First-principles data

A neutral In-on-Se antisite (site 1 of 4) in InGaSe2 in P-6m2 (48-atom cell) was studied in HSE06+D3(BJ) (remark: doubtful), where its net spin moment of the cell equals 1 μB. Within LDA+U, Al substituting for Mn in MnF2 in Pbcn (1 in 8) (remark: doubtful: the moment doesn't fit the electron count, so bands are partly filled on this k-mesh) is found to have a net spin moment of the cell of 5.077 μB and a largest spin moment on one atom of 4.710 μB. A zinc atom occupying an iron lattice site in intermetallic HfCrFeAl in F-43m (1/8 substitution) was studied in r²SCAN, where its net spin moment of the cell equals 24 μB and its largest spin moment on one atom equals 3.420 μB. Within r2SCAN+rVV10, a neutral francium monovacancy in Fr2AsCl5 in I4mm (calculated in a cell of 32 atoms) is found to have a net spin moment of the cell of 0.982 μB and a largest spin moment on one atom of 0.083 μB. Within vdW-DF-cx, a phosphorus atom occupying a carbon lattice site in cubic HgRb2C4N4 (1/16 substitution) is found to have a net spin moment of the cell of 1 μB and a largest spin moment on one atom of 0.386 μB. Within r2SCAN+D4, a chlorine atom occupying a selenium lattice site (site 2 of 2) in SeS in P212121 (1/16 substitution) is found to have a net spin moment of the cell of 1 μB and a largest spin moment on one atom of 0.321 μB. An iridium atom occupying a silicon lattice site in beta-Si3N4 in P63/m (1/18 substitution) was studied in r2SCAN+SOC, where its net spin moment of the cell equals 0.930 μB, its largest spin moment on one atom equals 0.521 μB and its largest orbital moment on one atom, in size equals 0.021 μB. A copper atom occupying a platinum lattice site in intermetallic BaSrPt in F-43m (1/8 substitution) was studied in GGA-PBEsol (remark: doubtful), where its net spin moment of the cell equals 0.457 μB and its largest spin moment on one atom equals 0.018 μB.